First-principles data

Q: What does DD-PBE0 on HSE06 geometries give for a silicon-for-nitrogen substitution (SiN) in wurtzite aluminum nitride (q = 0, S = 1/2, approximately C1 symmetry)?
A: The net spin on all the Al atoms is 0.26 electrons, the net spin on all the N atoms is 0.27 electrons and the net spin on all the Si atoms is 0.47 electrons.